First-principles data

1. beryllium tantalum oxide (BeTa2O6) (#136): r2SCAN crystallographic density Dx 8.30 g/cm3, formation energy ΔEcp relative to the most competing phases 181 meV/atom, cohesive energy (E_coh) 6.97 eV atom⁻¹
2. In2Ga3O6N (#186): r2SCAN crystallographic density Dx 6.60 g/cm3, formation energy ΔEcp relative to the most competing phases 14 meV/atom, cohesive energy (E_coh) 4.67 eV atom⁻¹
3. BaLa4Si3O13 (#147): r2SCAN crystallographic density Dx 5.38 g/cm3, formation energy ΔEcp relative to the most competing phases -25 meV/atom, cohesive energy (E_coh) 6.82 eV atom⁻¹
4. zinc beryllium telluride (ZnBe5Te6) (#156): r2SCAN crystallographic density Dx 5.13 g/cm3, formation energy ΔEcp relative to the most competing phases 18 meV/atom, cohesive energy (E_coh) 3.31 eV atom⁻¹
5. wurtzite CoO: r2SCAN crystallographic density Dx 5.40 g/cm3, cohesive energy (E_coh) 4.89 eV atom⁻¹; vs lab value: CoO (Fm-3m): cohesive energy 937 kJ/mol (heats of formation); CoO (cubic, Fm-3m): density 6470 kg/m³, or 6.47 g/cm³ (298 K)
6. magnesium mercury sulfide (Mg2HgS3) (#43): r2SCAN crystallographic density Dx 4.04 g/cm3, formation energy ΔEcp relative to the most competing phases 34 meV/atom, cohesive energy (E_coh) 3.29 eV atom⁻¹
7. Nd4Zn12PbSnGe4 (#6): r2SCAN crystallographic density Dx 7.61 g/cm3, formation energy ΔEcp relative to the most competing phases 60 meV/atom, electronic DOS g(EF) 0.16 per eV per atom
8. Na2LaO2 (P-3m1): r²SCAN+rVV10 crystallographic density Dx 3.56 g/cm3, formation energy ΔEcp relative to the most competing phases 69 meV/atom, cohesive energy (E_coh) 4.71 eV atom⁻¹, electronic DOS g(EF) 0.10 per eV per atom
9. strontium nickel titanium oxide (Sr18NiTi8O36) (#69): r2SCAN crystallographic density Dx 5.08 g/cm3, formation energy ΔEcp relative to the most competing phases 0 meV/atom, cohesive energy (E_coh) 6.03 eV atom⁻¹
10. TlRh5S8 (P-1): r2SCAN crystallographic density Dx 6.15 g/cm3, formation energy ΔEcp relative to the most competing phases 26 meV/atom, cohesive energy (E_coh) 4.36 eV atom⁻¹
11. lithium copper oxide (LiCuO2) (#12): r²SCAN+U+rVV10 crystallographic density Dx 4.68 g/cm3, formation energy ΔEcp relative to the most competing phases 21 meV/atom
12. WSeS (Pnnm): r²SCAN+D4 crystallographic density Dx 8.35 g/cm3, formation energy ΔEcp relative to the most competing phases -1 meV/atom
13. PdTe2 (Pnnm): r2SCAN crystallographic density Dx 7.74 g/cm3, formation energy ΔEcp relative to the most competing phases 53 meV/atom, cohesive energy (E_coh) 3.16 eV atom⁻¹, electronic DOS g(EF) 0.50 per eV per atom; vs lab value: PdTe2 (Cd(OH)2 (C6) type, P-3m1): density 8.33 g/cm³ (single crystal, pycnometry)
14. calcium scandium ruthenium hydride (CaScRuH6) (#216): r2SCAN crystallographic density Dx 3.82 g/cm3, formation energy ΔEcp relative to the most competing phases 72 meV/atom, cohesive energy (E_coh) 3.50 eV atom⁻¹, electronic DOS g(EF) 0.41 per eV per atom
15. Ga8As7N (F-43m): r2SCAN crystallographic density Dx 5.39 g/cm3, formation energy ΔEcp relative to the most competing phases 135 meV/atom, cohesive energy (E_coh) 3.32 eV atom⁻¹, electronic DOS g(EF) 0.06 per eV per atom
16. rock-salt MgSe: r²SCAN+rVV10 crystallographic density Dx 4.23 g/cm3, formation energy ΔEcp relative to the most competing phases -719 meV/atom, cohesive energy (E_coh) 3.73 eV atom⁻¹; vs lab value: density 4.21 g/cm³ (rock salt); MgSe (phase not stated): cohesive energy 662 kJ/mol (heats of formation)
17. Sn17Te7S24Cl20 (P1): r²SCAN+rVV10 crystallographic density Dx 3.82 g/cm3, formation energy ΔEcp relative to the most competing phases 28 meV/atom, cohesive energy (E_coh) 3.28 eV atom⁻¹
18. Ca2Fe3Sb(PO4)6 (R3): r²SCAN+U crystallographic density Dx 3.35 g/cm3, formation energy ΔEcp relative to the most competing phases 9 meV/atom
19. Al2SiO5 (#44): r2SCAN crystallographic density Dx 3.64 g/cm3, formation energy ΔEcp relative to the most competing phases 31 meV/atom, cohesive energy (E_coh) 6.42 eV atom⁻¹; vs lab value: Al2SiO5 (andalusite, Pnnm): density 3.2 g/cm³
20. PdIn (Pm-3m): PBEsol crystallographic density Dx 10.73 g/cm3, formation energy ΔEcp relative to the most competing phases 9 meV/atom, electronic DOS g(EF) 0.34 per eV per atom
21. Sr6ScAl(BO3)6 (#148): r2SCAN crystallographic density Dx 4.19 g/cm3, formation energy ΔEcp relative to the most competing phases -17 meV/atom, cohesive energy (E_coh) 6.48 eV atom⁻¹
22. Ag2SiTe3 (#9): r²SCAN+rVV10 crystallographic density Dx 6.16 g/cm3, formation energy ΔEcp relative to the most competing phases 4 meV/atom, cohesive energy (E_coh) 3.19 eV atom⁻¹
23. Ba7Cd2Zn4Hf4O21 (C2/m): r2SCAN crystallographic density Dx 7.32 g/cm3, formation energy ΔEcp relative to the most competing phases 58 meV/atom, cohesive energy (E_coh) 5.62 eV atom⁻¹
24. Cu21OTe16 (Pm): r2SCAN crystallographic density Dx 7.23 g/cm3, formation energy ΔEcp relative to the most competing phases 49 meV/atom, cohesive energy (E_coh) 3.26 eV atom⁻¹, electronic DOS g(EF) 0.42 per eV per atom